Simulation summary

Na4OI2 [I4/mmm]; DFT (r2SCAN); electrons per atom (filled shells, O 2p) 5.4; band centre from the valence band top (filled shells, O 2p) -0.20 eV; electrons per atom (filled shells, I 5p) 5.7; band centre from the valence band top (filled shells, I 5p) -2.49 eV
La2PdSi3 [Fmmm]; DFT (r2SCAN); electrons per atom (filled shells, Si 3p) 2.9; band centre from the Fermi level (filled shells, Si 3p) -3.05 eV
Y5CTe5 [C2/m]; r²SCAN+rVV10; electrons per atom (filled shells, Y 4d) 2.0; electrons per atom (filled shells, C 2p) 3.4; band centre from the Fermi level (filled shells, C 2p) -2.18 eV; electrons per atom (filled shells, Te 5s) 1.7; band centre from the Fermi level (filled shells, Te 5s) -11.83 eV; electrons per atom (filled shells, Te 5p) 4.6
BaNi2In2 [P4/nmm]; DFT (r2SCAN); electrons per atom (filled shells, Ba 5p) 5.9; band centre from the Fermi level (filled shells, Ba 5p) -13.34 eV; electrons per atom (filled shells, Ni 3d) 9.0; band centre from the Fermi level (filled shells, Ni 3d) -1.34 eV; electrons per atom (filled shells, In 5s) 1.4; band centre from the Fermi level (filled shells, In 5s) -5.52 eV
Ba2SrSbN [P4/mmm]; r²SCAN+rVV10; electrons per atom (filled shells, N 2p) 4.8; band centre from the Fermi level (filled shells, N 2p) -1.29 eV
YZn2Al [Cmcm]; DFT (r2SCAN); electrons per atom (filled shells, Y 4d) 2.4; band centre from the Fermi level (filled shells, Y 4d) -1.90 eV; electrons per atom (filled shells, Zn 3d) 9.9; band centre from the Fermi level (filled shells, Zn 3d) -7.51 eV; electrons per atom (filled shells, Al 3p) 3.1; band centre from the Fermi level (filled shells, Al 3p) -2.71 eV
YPuS3 [Pnma]; DFT (r2SCAN); electrons per atom (filled shells, Y 4d) 1.7; electrons per atom (filled shells, Pu 6d) 2.1; electrons per atom (filled shells, Pu 5f) 5.3; band centre from the valence band top (filled shells, Pu 5f) -1.01 eV; electrons per atom (filled shells, S 3p) 4.6; band centre from the valence band top (filled shells, S 3p) -3.06 eV
MgNbRuRh [F-43m]; DFT (r2SCAN); electrons per atom (filled shells, Nb 4d) 4.1; band centre from the Fermi level (filled shells, Nb 4d) -3.31 eV; electrons per atom (filled shells, Ru 4d) 7.6; band centre from the Fermi level (filled shells, Ru 4d) -2.66 eV; electrons per atom (filled shells, Rh 4d) 8.4; band centre from the Fermi level (filled shells, Rh 4d) -3.38 eV